First-principles data

* SnBr₄(cr), molecular solid crystallizing in P21/c, primitive cell containing 4 formula units: rev-vdW-DF2 average tin–bromine bond length 2.482 Å, shortest intermolecular Br···Br distance 3.85 Å, closest approach of tin and bromine atoms in different molecules 4.19 Å